First-principles data

Compound & Space group & System & Theory & Remark & Result \\
\hline
tetragonal In2CaF4 & I4/mmm, no. 139 & - & GW (G0W0 from PBEsol) & - & theoretical band gap E_g 2.4 eV \\
cubic NbAu2Zn & Fm-3m, no. 225 & lattice parameters set to NbRh2Zn values & DFT (LDA) & - & theoretical band gap E_g 0.0 eV \\
tetragonal In4GaAs5 & I-4, no. 82 & - & PET-OMat-S (machine-learned potential) & - & V/N 28 Å³/atom \\
orthorhombic Ga4N2AsSb & Pmm2, no. 25 & - & DFT-PBEsol & - & theoretical band gap E_g 0.0 eV \\
AuZn5 & F-43m & - & RPA@r2SCAN & - & enthalpy of formation 0.0 eV/atom \\
rhombohedral KTlI2 & R-3m, no. 166 & - & DFT-PBEsol & - & effective mass of electrons 0.39 m_0 \\
monoclinic Sr2BiSbO4BrCl & Pm, no. 6 & under an applied pressure of 8 GPa & DFT-PBEsol & - & effective mass of electrons 0.64 m_0 \\
trigonal Ti3V3C4 & P3m1, no. 156 & - & DFT-PBEsol & - & calculated density 5.156 g cm⁻³; average nearest-neighbor distance 2.036 angstrom; unit cell dimension a 2.981 angstrom; c lattice constant 14.41 angstrom; mean first-shell distance at the V site 2.073 angstrom \\
trigonal W2HfS2Se2Te2 & P3m1, no. 156 & - & DFT (LDA) & doubtful: it includes the strain energy of another functional's geometry & enthalpy of formation -0.7 eV/atom \\
anatase TiO2 & I41/amd, no. 141 & uniaxial strain ε = -1.5% along [100] & optB88-vdW & - & optical transition energy (median) 5.022 eV; energy relative to the unstrained structure 1.956 meV atom⁻¹; uniaxial stress (tension positive) -3.523 GPa \\
CoNiGe2Si2 & R3m & - & DFT-PBEsol & - & V/N 14 Å³/atom \\
hexagonal Lu3O & P6322, no. 182 & - & DFT-r2SCAN & - & enthalpy of formation -1.5 eV/atom \\
tetragonal Sr3Zr2O7 & I4/mmm, no. 139 & - & DFT-PBEsol & - & V/N 15 Å³/atom \\
Mg6ZnGa2 & P-62m & - & DFT-HSE06 & - & K_0 47 GPa \\
tetragonal AgHg2GaTe4 & I-42m, no. 121 & ε_biax = -1.5% in the (001) plane & mBEEF & - & energy relative to the unstrained structure 2.735 meV atom⁻¹; average in-plane stress (tensile positive) -0.737 GPa \\
rhombohedral Mg2OsGa3 & R-3m, no. 166 & - & DFT-r2SCAN & - & calculated density 7.552 g cm⁻³; average nearest-neighbor distance 2.688 angstrom; unit cell dimension a 5.241 angstrom; c lattice constant 12.42 angstrom; average distance from the Os site to its 6 nearest neighbors 2.564 angstrom \\
SrMgAl3 & I-4m2 & - & SevenNet-0 (machine-learned potential) & - & single-crystal elastic constant C44 18.30 GPa; Poisson's ratio (Voigt–Reuss–Hill average) 0.339; longitudinal wave speed c_L in a polycrystal 4.809 km/s; transverse acoustic velocity v_T in polycrystalline form 2.373 km/s; Debye characteristic temperature from elastic data 275.8 K \\
AuSnBi & Cm & on the lattice of InSnBi & DFT-HSE06 & - & theoretical band gap E_g 0.0 eV \\
triclinic W2Mo4AlGa & P-1, no. 2 & chemically ordered, P-1 & SevenNet-0 (machine-learned potential) & - & transverse acoustic velocity v_T in polycrystalline form 2.784 km/s; Debye characteristic temperature from elastic data 373.5 K \\
trigonal TaNbCo4 & P-3m1, no. 164 & - & DFT-PBEsol & - & V/N 12 Å³/atom \\
monoclinic Bi3SbSeTe5 & Pm, no. 6 & - & PBEsol+D3(BJ) & - & theoretical band gap E_g 0.2 eV \\
trigonal LaAgSeSO8 & P3m1, no. 156 & - & DFT-r2SCAN & - & unit cell dimension a 5.356 angstrom; c lattice constant 7.612 angstrom; calculated density 4.266 g cm⁻³; average nearest-neighbor distance 1.717 angstrom \\
rhombohedral RbUF6 & R-3, no. 148 & - & DFT-r2SCAN & - & largest single-site spin moment (m_max) 0.874 Bohr magnetons \\
YTeCl & - & two-dimensional crystal, lattice parameters set to BiTeCl values & DFT-PBEsol & doubtful & ionization potential 6.1 eV \\